Calculated properties

With r2SCAN, we obtain for Rb substituting for K in KPbF2Br [C2/c] (1 in 6) a calculated max. energy gap near E$_{F}$ of 4.581 eV and a calculated occupied-unoccupied gap of 4.581 eV.

Calculations on a (001)-oriented surface of intermetallic V$_{2}$Al$_{3}$ [P4$_{1}$32, #213] (10.0 Å film) with LDA yield an electronic DOS in a window of about ±0.2 eV centered on the Fermi energy of 0.833 states/eV per atom.

Calculations on Cu substituting for Ni in NiGe [P4/nmm] (1 in 16) with HSE06 yield a substitution energy of 1.13 eV.

With r2SCAN, we obtain for the Ag$_{Tl}$ defect in hafnium thallium carbide Hf$_{2}$TlC [P6$_{3}$/mmc, #194] (1 in 8) a substitution energy of 0.97 eV.

Calculations on a (101)-oriented surface of yttrium indium selenide Y$_{8}$InSe$_{4}$ [I4/m, #87] (3.8 Å film) with r2SCAN yield a mean nearest-neighbour distance of 2.859 Å, a film thickness (nucleus to nucleus) of 3.125 Å and a smallest interatomic separation of 2.827 Å.

Calculations on ordered Pb$_{2}$SnSTe$_{1.5}$Se$_{0.5}$ [Amm2, #38] with HSE06 (remark: doubtful: the cell and its end members may not have kept one structure) yield an alloy formation enthalpy from the I4/mmm parent compounds Pb$_{2}$SnSSe$_{2}$ and Pb$_{2}$SnSTe$_{2}$ of 5.827 meV per atom.

Calculations on a neutral Cl interstitial in Cs2ThCl6 [P-3m1] (27-atom cell) with rev-vdW-DF2 yield a net spin magnetisation per cell of 1 Bohr magnetons and a largest single-site spin moment (m$_{max}$) of 0.288 Bohr magnetons.

Calculations on a neutral S vacancy (next to 2 Ag and 3 Cr) in Ag2Cr3TaS8 [P2/m] (28-atom cell) with r2SCAN+rVV10 (remark: not the ground state) yield a net spin magnetisation per cell of 18 Bohr magnetons and a largest single-site spin moment (m$_{max}$) of 2.902 Bohr magnetons.

Calculations on the neutral Al$_{Ru}$ defect in intermetallic RuCuAl$_{3}$ [I4mm, #107] (25-atom cell) with LAK yield an electronic DOS in a window of about ±0.4 eV centered on the Fermi energy of 0.250 states/eV per atom.

Calculations on a two-dimensional crystal of ordered HfS$_{1.5}$Te$_{0.5}$ [C2/m, #12] (2 layers) with HSE06+D3 yield a conduction band minimum below the vacuum level of 4.83 eV.

With r2SCAN+D3(BJ)-ATM, we obtain for Cl substituting for S (site 2 of 3) in AlPS3Se [P1] (1 in 18) (remark: doubtful: it includes the strain energy of another functional's geometry) a substitution energy of 0.16 eV.

Calculations on a (100)-oriented surface of intermetallic Ru$_{3}$Ir [Imm2, #44] (6.8 Å film) with PET-OMAD-S (machine-learned potential) yield a surface energy γ of 3.63 J/m2.